According to DD-PBE0 on HSE06 geometries, a Sn-for-In substitution complexed with an In vacancy (Sn(In)–V(In)) in bixbyite indium sesquioxide (charge -1, spin 1/2, on the In site with 6 O at a mean 2.18 Å and the In site with 6 O at a mean 2.19 Å, about C1 symmetry, nucleus: In with 6 O at 2.16 to 2.20 Å, 2.2 Å from the atom with the most spin) (remark: this charge is never the stable one; the isotropic part lacks core polarization) has a ¹¹⁵In isotropic hyperfine constant of -158 MHz and an axial component of the ¹¹⁵In hyperfine tensor, (A∥ − a_iso)/2 of -0.67 MHz.
According to r2SCAN on HSE06 geometries, an Al-for-Ga substitution complexed with interstitial O (Al(Ga)–Oᵢ) in InGaZnO₄ (indium gallium zinc oxide) [P2/m] (Ga and Zn ordered in rows, charge +1, spin 1/2, about Cs symmetry, nucleus: In with 6 O at 2.09 to 2.27 Å, 3.01 Å from the atom with the most spin, mean of 2 alike) (remark: the isotropic part lacks core polarization) has a ¹¹⁵In isotropic hyperfine constant of -83.7 MHz and an axial component of the ¹¹⁵In hyperfine tensor, (A∥ − a_iso)/2 of 5.56 MHz.